Simulation summary

Calculations on Pd₂AuCu₃ (P4/mmm) with DFT (LDA) yield a heat of formation of -0.11 eV atom⁻¹.
With DFT-PBEsol, we obtain for HfTi₄ZrN₆ (P4/mmm) a K0 of 279 GPa.
With DFT-r2SCAN, we obtain for Mn₄Pd₃Ni (P4/mmm) an a of 2.953 Å, a length of lattice vector c of 13.18 Å, a mass per unit volume of 8.634 g/cm³ and an average nearest-neighbor distance of 2.643 Å.
With DFT-r2SCAN, we obtain for NaLaTe2 (R-3m) an effective mass of electrons of 0.52 mₑ.
With HISS, we obtain for HfPd₆Cd (P4/mmm) a calculated electronic band gap of 0.00 eV.
With r2SCAN+D3(BJ), we obtain for CsTiO₆I (P312) (-1% equibiaxial strain in (0001)) (remark: without LO-TO splitting) an ω_max(Γ) of 705 1/cm.
Calculations on WC-type VN with PBEsol+DMFT yield a largest long-lived d-shell local moment in the paramagnetic state of 0.000 Bohr magnetons, a maximum instantaneous local moment of a d shell of 1.666 Bohr magnetons and a mass enhancement m*/m of 1.233.
Calculations on Ti₄GeSi (I422) with DFT-r2SCAN yield a V/N of 15.8 Å3/atom.